Task: estimate the PET-OMAD-S (machine-learned potential) result for Nb3Rh (space group P4/mmm, No. 123).
Answer: E − E(Pm-3n) 66.40 meV per atom